DFT results

With optB88-vdW, we obtain for MoAu2Ag (space group P4/mmm) (remark: doubtful: it includes the strain energy of another functional's geometry) a formation enthalpy of 0.12 eV/atom.